First-principles data

Q: What does HSE06 hybrid DFT give for interstitial In near the a-SiO2/a-InGaZnO4 interface in structure model 2 (0.6 Å from interface 1 in a-SiO2, bonded to 6 O for q = +3 and to 6 O for q = +1) (remark: one site in one model; a metastable level; this method missed its lab check; includes rebonding)?
A: The vertical trap level ET − EV(a-InGaZnO4) for charge +2 → +1 is 2.87 eV, the structural relaxation energy after vertical charging, q = +2 to q = +1 is 1.14 eV and the ΔQ = (Σ mi ΔR_i²)^½ between charge states +2 and +1 is 10.4 amu^½ Å.

Task: estimate the HSE06 hybrid DFT result for O-site N near the a-Al2O3/a-InGaZnO4 interface (5.2 Å from interface 2 in a-Al2O3, coordinated by 3 Al) (remark: one site in one model; one charge is only metastable; a nearby site is lower; a lower state of another sort isn't counted; includes a wider rearrangement of the stack; not converged with the cell's size; an unsure charge correction; this method missed its lab check; includes rebonding).
Answer: vertical trap level ET − EV(a-InGaZnO4) for charge +3 → +4 0.64 eV, structural relaxation energy after vertical charging, q = +3 to q = +4 2.39 eV and ΔQ = (Σ mi ΔR_i²)^½ between charge states +4 and +3 5.1 amu^½ Å

Q: What does HSE06 hybrid DFT give for Hf-site Zn near the a-HfO2/a-InGaZnO4 interface (0.5 Å from interface 2 in a-HfO2, coordinated by 8 O) (remark: one site in one model; a metastable level; this method missed its lab check; includes rebonding)?
A: The vertical trap level ET − EV(a-InGaZnO4) for charge -1 → -2 is 3.33 eV, the structural relaxation energy after vertical charging, q = -1 to q = -2 is 1.55 eV, the vertical trap level ET − EV(a-InGaZnO4) for charge -2 → -1 is 0.38 eV, the structural relaxation energy after vertical charging, q = -2 to q = -1 is 1.41 eV and the ΔQ = (Σ mi ΔR_i²)^½ between charge states -1 and -2 is 12.9 amu^½ Å.